formula  symmetry  functional  remark  energy of mixing from Au3InBi and Au3InSb in the P3m1 structure [meV/atom]
Au9In3BiSb2  R3, No. 146  WC  doubtful: it includes the strain energy of another functional's geometry  0.703